Simulation summary

[r2SCAN] hexagonal NiScAs (space group P6₃mc, #186): mean Sc Bader volume = 10.5 Å3, mean Ni Bader volume = 14.3 Å3, mean As Bader volume = 21.4 Å3
[r2SCAN] hexagonal RuSr₃N₃ (space group P6₃/m, #176): mean Sr Bader volume = 19.8 Å3, mean Ru Bader volume = 20.9 Å3, mean N Bader volume = 17.5 Å3